Computed values

- Zr2NiAl3 (R-3m), (02-21) surface: DFT-r2SCAN surface energy 1.87 J m⁻²
- tetragonal AlZnPd2La(101) slab (#129): DFT-r2SCAN (remark: perhaps lowered by a distortion) surface energy 1.21 J m⁻²